First-principles data

PBE0 gives NiTi8Sn7F48 (Fm-3m) (remark: the magnetic order is undecided) a net moment of 0.03 μB per atom.

DFT-r2SCAN gives Pd$_{7}$Fe (No. 225) a net moment of 0.75 μB per atom.

DFT-HSE06 gives Cu2GeTeS2 (Imm2) a net moment of 0.00 μB per atom.

DFT-r2SCAN gives Cu$_{2}$PtSc (No. 123) a net moment of 0.00 μB per atom.

r2SCAN+rVV10 predicts that W3MoSe8 (P-6m2) has a net moment of 0.00 μB per atom.

DFT-r2SCAN gives Co$_{3}$Fe$_{2}$Ge (No. 164) a net moment of 1.82 μB per atom.

DFT-r2SCAN predicts that Ni$_{2}$ScGe (No. 194) has a net moment of 0.00 μB per atom.

r2SCAN+rVV10 predicts that Ga$_{2}$Cu$_{2}$La (No. 139) has a net moment of 0.00 μB per atom.

DFT-r2SCAN gives Zr$_{5}$Sc$_{2}$O$_{13}$ (No. 2) a net moment of 0.00 μB per atom.

r2SCAN+rVV10 predicts that ZnAgTh$_{2}$Si$_{2}$ (No. 25) has a net moment of 0.00 μB per atom.

r2SCAN+U predicts that Fe$_{7}$TcP$_{8}$O$_{32}$ (No. 6) (remark: the magnetic order is undecided) has a net moment of 0.02 μB per atom.

HSE06+D3 predicts that Mg2SbN3 (Cmcm) has a net moment of 0.00 μB per atom.

DFT-r2SCAN gives InFe$_{14}$Si (No. 123) a net moment of 2.34 μB per atom.

DFT-PBEsol gives MoTiC$_{2}$ (No. 166) a net moment of 0.00 μB per atom.

DFT-r2SCAN gives Fe7Co4Ga (P4/mmm) a net moment of 2.12 μB per atom.

DFT-r2SCAN gives the holmium palladium silicide HoPd2Si (Pnma) (remark: 4f moments left out) a net moment of 0.00 μB per atom. In experiments on it, the saturation moment per atom is 1.92 μB (Fe3C type).

r2SCAN+rVV10 predicts that CaMg(AsO4)F (C2/c) has a net moment of 0.00 μB per atom.

DFT-r2SCAN gives InSb$_{2}$S$_{4}$I (No. 12) a net moment of 0.00 μB per atom.

DFT-r2SCAN gives Ni$_{3}$CuO$_{6}$ (No. 65) a net moment of 0.10 μB per atom.

DFT-r2SCAN predicts that Be$_{3}$Nb$_{2}$Si (No. 69) has a net moment of 0.00 μB per atom.

DFT-r2SCAN predicts that Sn$_{8}$Cd$_{3}$Be$_{4}$IrP$_{16}$ (No. 82) has a net moment of 0.00 μB per atom.

DFT-PBEsol gives Zr9O2N4 (P-3c1) a net moment of 0.00 μB per atom.

DFT-r2SCAN predicts that Zn7TiTa8O28 (P1) (remark: the magnetic order is undecided) has a net moment of 0.04 μB per atom.

r2SCAN+rVV10 gives CdCaSb$_{2}$ (No. 62) a net moment of 0.00 μB per atom.